DFT results

Task: estimate the DFT-HSE06 result for Mg3STe2 (P-3m1) ((10-10) plane strained biaxially by +2%).
Answer: atomic volume 23.7 A^3/atom

Task: estimate the MS-PBEl result for HfGaAl2 (Fmmm).
Answer: atomic volume 17.1 A^3/atom

Task: estimate the DFT-PBEsol result for Ba2GeSiN4 (I-4).
Answer: lowest zone-center optical phonon frequency (negative if imaginary) 108.7 cm⁻¹, relative permittivity εr (electronic contribution, averaged over directions) 6.282, mean long-wavelength refractive index 2.506 and birefringence Δn (ne − no) -0.120

Q: What does DFT-r2SCAN give for BaMg2P2 (P-3m1)?
A: The atomic volume is 25.0 A^3/atom.

Task: estimate the rVV10 result for In2Al2SeTe3 (P3m1).
Answer: atomic volume 32.8 A^3/atom

Task: estimate the EAM (force field) result for TiCo2Pt (P4/mmm) ((001) plane strained biaxially by -0.75%) (remark: doubtful: it relaxed to a cell whose proportions differ from the given one's by over 8%; without LO-TO splitting).
Answer: highest-frequency Γ mode without LO–TO splitting 305 cm⁻¹

Task: estimate the DFT-HSE06 result for Zn4Pt2InAl (P-6m2).
Answer: near-Fermi-level density of states (DOS, window half-width ≈ 0.2 eV) 0.192 states/eV per atom

Q: What does DFT-PBEsol give for Y3AlN (Pm-3m) ((111) plane strained biaxially by +0.8%)?
A: The phonon-induced electrical resistivity parallel to the basal plane at room temperature is 23.78 μΩ-cm, the ρph(300 K) along c is 23.51 μΩ-cm, the λep is 0.207 and the average distance an electron travels between collisions at room temperature is 9.956 nm.